HSE06 run on V4MoCr3 (Pmmm), neutral V vacancy (next to 4 Cr and 4 Mo), 32-atom cell, from the pure elements (remark: doubtful: it includes the strain energy of another functional's geometry) finished: ΔEf = 3.84 eV
r²SCAN run on monoclinic Ge7Si (Pm), neutral germanium vacancy (site 12 of 14), 64-atom simulation cell, Ge-rich chemical potentials (remark: doubtful) finished: ΔEf = 2.53 eV
HSE06 run on triclinic ZnGa2S2Te2 (P1), neutral gallium on the zinc site, 35-site supercell, all Δμ = 0 relative to the elemental phases (remark: doubtful: it includes the strain energy of another functional's geometry) finished: ΔEf = 1.71 eV
GGA-PBEsol run on orthorhombic Ga2NAs (Pmc21), neutral gallium vacancy (site 1 of 2), 32-site supercell, all Δμ = 0 relative to the elemental phases finished: ΔEf = 2.31 eV
r²SCAN run on monoclinic CdHg4As2I4 (P21), neutral arsenic vacancy (site 1 of 2), 44-site supercell, all Δμ = 0 relative to the elemental phases (remark: doubtful: it includes the strain energy of another functional's geometry) finished: ΔEf = 1.85 eV
GGA-PBEsol run on tetragonal HfTiRh6 (P4/mmm), neutral titanium on the hafnium site, 32-site supercell, all Δμ = 0 relative to the elemental phases finished: ΔEf = 0.37 eV
GGA-PBEsol run on cubic NaCaIrH6 (F-43m), neutral iridium vacancy, 72-site supercell, all Δμ = 0 relative to the elemental phases finished: ΔEf = 8.04 eV
MACE-MPA-0 (machine-learned potential) run on orthorhombic Co3Ni5 (Pmm2), neutral cobalt on the nickel site (site 4 of 5), 32-atom simulation cell, Co-rich chemical potentials finished: ΔEf = -0.04 eV
GGA-PBEsol run on rhombohedral Mg2Fe3P (R-3m), neutral magnesium on the iron site, 24-site supercell, all Δμ = 0 relative to the elemental phases (remark: not the ground state) finished: ΔEf = 1.15 eV
GAM run on triclinic RbCrCl3 (P-1), neutral chromium vacancy (4-fold site), 30-site supercell, all Δμ = 0 relative to the elemental phases (remark: not the ground state; doubtful: it includes the strain energy of another functional's geometry) finished: ΔEf = 0.90 eV
r²SCAN+D3(BJ) run on orthorhombic Mg2SnSiN4 (P2221), neutral silicon vacancy, 32-site supercell, all Δμ = 0 relative to the elemental phases (remark: doubtful: it includes the strain energy of another functional's geometry) finished: ΔEf = 11.40 eV
LDA run on rhombohedral Pd3CuO6 (R3), neutral interstitial hydrogen, 40-site supercell, all Δμ = 0 relative to the elemental phases (remark: doubtful: it includes the strain energy of another functional's geometry) finished: ΔEf = -0.73 eV
r²SCAN+D3(BJ) run on Sc2HfZr4Ti (P4/mmm), neutral Zr vacancy, 32-atom cell, from the pure elements (remark: doubtful: it includes the strain energy of another functional's geometry) finished: ΔEf = 2.21 eV
HSE06 run on orthorhombic ZrTi2N (Cmmm), neutral interstitial zirconium, 36-site supercell, all Δμ = 0 relative to the elemental phases (remark: doubtful: it includes the strain energy of another functional's geometry) finished: ΔEf = 5.85 eV
r²SCAN+D3(BJ) run on tetragonal BaSnO3 (barium metastannate) (P4/mmm), neutral oxygen vacancy (site 2 of 2), biaxially strained by -3% in the (001) plane, supercell of 30 atoms, pure-element chemical potentials (remark: doubtful: it includes the strain energy of another functional's geometry) finished: ΔEf = 5.04 eV
vdW-DF-cx run on trigonal Al6P2AsSb3 (P3m1), neutral aluminum vacancy (next to 3 P and 1 Sb), 48-site supercell, all Δμ = 0 relative to the elemental phases (remark: doubtful: it includes the strain energy of another functional's geometry) finished: ΔEf = 2.95 eV
r²SCAN+D3(BJ)-ATM+SOC run on monoclinic Hf5Te8 (C2/m), neutral interstitial boron, 26-atom simulation cell, Hf-rich chemical potentials (remark: doubtful: it includes the strain energy of another functional's geometry) finished: ΔEf = 2.25 eV
TM run on tetragonal AlTiTaO6 (P42nm), neutral aluminum vacancy, 36-site supercell, all Δμ = 0 relative to the elemental phases (remark: doubtful: it includes the strain energy of another functional's geometry) finished: ΔEf = 12.13 eV
r²SCAN-L run on cubic Mg6GaO8 (Fm-3m), neutral magnesium vacancy, 30-site supercell, all Δμ = 0 relative to the elemental phases (remark: doubtful: it includes the strain energy of another functional's geometry) finished: ΔEf = 8.92 eV
MACE-MPA-0 (machine-learned potential) run on PtCu6 (R-3), neutral Cu vacancy, 28-atom cell, Cu-rich finished: ΔEf = 1.09 eV
HSE06 run on monoclinic Cs2NaLi3As2 (Pm), neutral lithium vacancy (next to 3 As, 1 Li and 2 Na), 32-site supercell, all Δμ = 0 relative to the elemental phases (remark: doubtful: it includes the strain energy of another functional's geometry) finished: ΔEf = 1.42 eV
GGA-PBEsol run on LaYRu4 (F-43m), neutral Ru vacancy, 24-atom cell, from the pure elements finished: ΔEf = 1.29 eV
MACE-MPA-0 (machine-learned potential) run on Hf2TaSe6, neutral Hf-on-Ta antisite in a sheet, 36-atom cell, from the pure elements finished: ΔEf = -1.79 eV
r²SCAN run on Ta5WMo6 (Immm), neutral Mo vacancy (next to 7 Ta and 1 W), 24-atom cell, from the pure elements finished: ΔEf = 3.76 eV
r²SCAN+D3(BJ)-ATM run on tetragonal Pd7AgSe2 (I4/mmm), neutral palladium vacancy (12-fold site), 30-site supercell, all Δμ = 0 relative to the elemental phases (remark: doubtful: it includes the strain energy of another functional's geometry) finished: ΔEf = 1.47 eV
MACE-MPA-0 (machine-learned potential) run on hexagonal Nb4GeC2Sb (P-6m2), neutral interstitial antimony, 32-site supercell, all Δμ = 0 relative to the elemental phases finished: ΔEf = 3.29 eV
GGA-PBEsol run on tetragonal YMn2Ga2C (P4/mmm), neutral gallium vacancy, 24-site supercell, all Δμ = 0 relative to the elemental phases finished: ΔEf = 2.02 eV
HSE06 run on tetragonal Sr2Sc2Bi2S (I4/mmm), neutral scandium vacancy, 35-site supercell, all Δμ = 0 relative to the elemental phases (remark: doubtful: it includes the strain energy of another functional's geometry) finished: ΔEf = -0.41 eV
r²SCAN run on Mo2RhPt (P4/mmm), neutral Rh-on-Mo antisite, 32-atom cell, from the pure elements finished: ΔEf = 0.26 eV
HSE06 run on Ti5N2 (P-1), neutral Ti vacancy (site 1 of 3), 28-atom cell, N-rich (remark: doubtful: it includes the strain energy of another functional's geometry) finished: ΔEf = 2.31 eV
MACE-MPA-0 (machine-learned potential) run on trigonal HfNbCN (P3m1), neutral niobium vacancy (next to 3 C and 3 N), 32-site supercell, all Δμ = 0 relative to the elemental phases finished: ΔEf = 3.30 eV
GGA-PBEsol run on tetragonal IrAlO4 (I41md), neutral iridium vacancy, 48-site supercell, all Δμ = 0 relative to the elemental phases finished: ΔEf = 7.78 eV